DFT (PBEsol) run on TlAgO2 [#166], +3.6% biaxial strain in the (11-20) plane finished: calculated E_gap = 0.00 eV
DFT (PBEsol) run on monoclinic indium orthotantalate, +1.5% shear strain between [100] and [010] finished: calculated lowest direct bandgap = 3.785 eV
vdW-DF run on Cu3ZnS4 [#215] finished: cell volume per atom = 20.0 Å^3/atom
rVV10 run on PtPd4Mn [#12], +3% biaxial strain in the (001) plane finished: magnetic moment = 0.00 μ_B/atom
TPSS run on NaGeP [R3m] finished: reciprocal of the direction-averaged inverse hole effective mass = 0.437 m0
rVV10 run on C4H5BrClN3 [#2], +4.5% biaxial strain in the (001) plane, other dimensions held finished: calculated lowest direct bandgap = 2.380 eV
Tersoff (force field) run on beta-beryllium monoxide, +0.5% biaxial strain in the (001) plane (remark: without LO-TO splitting) finished: highest phonon wavenumber at q = 0 (without LO–TO splitting) = 1467 cm-1 [measured: unstrained BeO (bromellite, P63mc): highest zone-centre phonon 1097 cm⁻¹ (Raman)]
HISS+SOC run on Al4NiPtRu2 [#99], on the lattice of Ru2CoNiAl4 finished: D(E) averaged from about 0.2 eV below to about 0.2 eV above EF = 0.218 states/eV per atom
PET-MAD-S 1.6 (machine-learned potential) run on SrPd2In [Pmma], -1% biaxial strain in the (001) plane finished: strain energy per atom = 1.649 meV/atom, mean in-plane stress σ∥ (positive = tensile) = -1.174 GPa
hybrid DFT (HSE06) run on 21R-SiC [R3m], +2.25% shear strain between [1-100] and [0001] finished: calculated E_gap = 2.66 eV [measured: unstrained SiC (21R, R3m): band gap 2.86 eV (exciton energy gap, at 4.2 or 6 K)]
MS-PBEl run on BiAgSr [#187] finished: D(E) averaged from about 0.2 eV below to about 0.2 eV above EF = 0.212 states/eV per atom, ⟨vF⟩ = 4.026 10⁵ m/s
DFT (r2SCAN) run on AlPtV [#194] finished: magnetic moment = 0.76 μ_B/atom
DFT (PBEsol) run on Pb2CdSn3S6 [C2/m], -3% uniaxial strain along [100] finished: strain energy per atom = 6.572 meV/atom, tension-positive uniaxial stress = -2.811 GPa
DFT (r2SCAN) run on OsSrF6 [#148] (remark: without LO-TO splitting) finished: highest phonon wavenumber at q = 0 (without LO–TO splitting) = 633 cm-1
hybrid DFT (HSE06) run on AuGeSb [#198], on the lattice of AuSnSb finished: calculated E_gap = 0.00 eV
HISS run on Al4Rh3Pt [#229] finished: cell volume per atom = 13.3 Å^3/atom
hybrid DFT (HSE06) run on AlNi2Li [#123] finished: heat of formation = -0.36 eV atom⁻¹
PET-MAD-S 1.6+D3(BJ) (machine-learned potential) run on AgLi2NaI4 [#40] finished: B0 = 18 GPa
r2SCAN+D3(BJ) run on C10H8BrN3O2 [#11] finished: length of lattice vector a = 6.920 angstrom, lattice parameter b = 6.730 angstrom, lattice constant c = 11.36 angstrom, volumetric mass density = 1.842 g/cm^3, mean distance to the closest neighbouring atom = 1.202 angstrom, conventional-cell β = 106.0 degrees
MACE-MPA-0 (machine-learned potential) run on CoMoSi4 [#166] finished: elastic tensor component C44 = 113.8 GPa, Voigt-Reuss-Hill Poisson ratio ν_VRH = 0.308, longitudinal wave velocity of the polycrystalline aggregate = 6.519 km s⁻¹, aggregate shear-wave velocity VS = 3.436 km s⁻¹, θD from elastic constants = 474.3 K
MACE-MPA-0 (machine-learned potential) run on Ga2Al2NP3 [P3m1], +3% uniaxial strain along [0001] finished: cell volume per atom = 18.5 Å^3/atom
hybrid DFT (HSE06) run on VNbCaO6 [#1] finished: calculated E_gap = 4.04 eV
DFT (r2SCAN) run on C8H6N2S6 [#14], at 0.5 GPa finished: reciprocal of the direction-averaged inverse hole effective mass = 1.023 m0
HSE06+D3(BJ) run on Mo2ZrVSe8 [Pmm2] finished: magnetic moment = 0.07 μ_B/atom